First-principles data

DFT (PBEsol) gives WMnO4 in Cmcm (remark: not the ground state) a harmonic average of the effective mass of holes over crystal directions of 3.001 m_e and a highest spin magnetic moment among all atomic sites of 4.156 μB. Experimentally, WMnO4 (P2/c) has an ordered moment of 4.42 μB (for Mn).
PET-OMat-S (machine-learned potential) gives FeRuPt in I4mm (remark: not the ground state) an elastic tensor component C44 of 190.2 GPa, an ω_max(Γ) of the simulation cell of 274.6 cm^-1, a polycrystalline Poisson's ratio ν (Hill average) of 0.221, a longitudinal wave speed cL in a polycrystal of 5.266 km/s, a speed of sound (shear waves, polycrystal) of 3.153 km/s and a θD^el of 439.3 K.
HSE06 hybrid DFT predicts that MnAlB in C2/m has a calculated energy gap of 0.70 eV.
vdW-DF3-opt2 predicts that a sheet of SiP has a conduction band minimum below the vacuum level of 4.62 eV.
r2SCAN+SOC predicts that TiIrRh in P2/m (1 + 1 superlattice) (remark: doubtful: it includes the strain energy of another functional's geometry) has a formation energy per atom of -0.77 eV atom⁻¹.
DFT (PBEsol) gives AuAlZn in P4/mmm (2 + 2 superlattice) a cell volume per atom of 18.0 Å^3/atom.
HSE06 hybrid DFT predicts that BaZn2Bi2 in I4/mmm has a calculated energy gap of 0.00 eV.
HISS gives MgCoNiIn in F-43m a calculated energy gap of 0.00 eV.
DFT (PBEsol) predicts that BiSbNb2O8 in Cm (1 + 1 superlattice) has a cell volume per atom of 13.7 Å^3/atom.
DFT-LDA predicts that Pd2Pt2CoNi in P4mm (1 + 1 superlattice) has a calculated energy gap of 0.00 eV.
WC predicts that L21 MnCo2Ge has a cell volume per atom of 11.4 Å^3/atom.
HSE06 hybrid DFT predicts that Sr2SiGeO6 in P4/mmm (1 + 1 superlattice) has an optical reflectance for 589 nm light of 9.963 %, a refractive index at a wavelength of 589 nm of 1.922, an extinction coefficient κ (λ = 589 nm) of 0.000, a refractive index at a wavelength of 193 nm of 2.039 and an extinction coefficient κ (λ = 193 nm) of 0.184.
mBEEF gives TlInSn2Bi2 in Pm (2 + 2 superlattice) a calculated energy gap of 0.00 eV.
r2SCAN meta-GGA gives LaCmBr3Cl3 in P-6 (1 + 1 superlattice) a net magnetic moment μ of 0.88 μB per atom.
r2SCAN+rVV10 gives an atomically thin sheet of Pb2Bi2S5 (two layers, turned 180°, S over S) an interlayer binding energy Eb of the two sheets of 0.149 J/m2.
r2SCAN meta-GGA gives ZrTiAl6 in I4mm (1 + 1 superlattice) a DOS near EF (about ±0.4 eV) of 0.295 states/eV per atom.